Q: What does PBEsol give for randomly placed Si atoms on Ti sites in Ti5Si3 [P63/mcm] (6.2 per 100 lattice sites, or 10% of the Ti sites)?
A: The closest Si···Si contact is 2.37 Å, the closest Si···Ti contact is 2.42 Å and the closest Ti···Ti contact is 2.49 Å.

Task: estimate the PBEsol result for randomly placed Si atoms on Al sites in Al [Fm-3m] (5.8 for every 100 atomic sites of the perfect crystal).
Answer: closest Si···Si contact 2.91 Å, closest Si···Al contact 2.74 Å and closest Al···Al contact 2.75 Å